Simulation summary

compound, symmetry, case, method, remark, surface energy [J m⁻²]
MgLaPd2Zn, "I-4m2, tetragonal", "(100)-oriented surface, 8.0 Å slab", PET-OMat-S (machine-learned potential), -, 0.89
iron dinitride, "Pnnm, orthorhombic", "(010)-oriented surface, 9.1 Å slab", LDA, doubtful: it includes the strain energy of another functional's geometry, 1.52
Sr2AgZn, "P4/mmm, tetragonal", "(110)-oriented surface, 8.2 Å slab", r2SCAN, -, 0.59
La3SnSb2, Immm, "(100) surface, 9.0 Å film", PET-MAD-S 1.6 (machine-learned potential), -, 0.93
SrIrCoO6, P312, "(11-20) surface, 5.1 Å film", PBEsol, -, 0.84
Ba2SrAg, "Pnma, orthorhombic", "(010)-oriented surface, 16.6 Å slab", r2SCAN+rVV10, -, 0.45
MnIr2Al4, "R-3m, rhombohedral", "(0001)-oriented surface, 6.7 Å slab", HSE06, doubtful: it includes the strain energy of another functional's geometry, 1.86
PdAuAg, C2, "(100) surface, 4.6 Å film", PBEsol, -, 1.27
HfAuAg, "P4/nmm, tetragonal", "(100)-oriented surface, 5.1 Å slab", r2SCAN, -, 1.71
Rb2LiRhBr6, "P-3m1, trigonal", "(10-10)-oriented surface, 6.3 Å slab", r2SCAN, -, 0.12
Pt2Ag, "P-3m1, trigonal", "(11-20)-oriented surface, 12.4 Å slab", r2SCAN, -, 1.77
Zr3VIn2C2, "P3m1, trigonal", "(11-20)-oriented surface, 8.1 Å slab", HSE06, doubtful: it includes the strain energy of another functional's geometry, 2.00